DFT results

We ran DFT (PBE) on Co₃Au₂Ag₃Sn₄ in #10 and found that its a-axis length is 5.710 Å, its unit-cell edge length b is 4.295 Å, its c-axis length is 8.884 Å, its ρ_calc is 10.74 g/cc, its average nearest-neighbor distance is 2.714 Å and its angle between the a and c axes of the conventional cell is 103.6 degrees.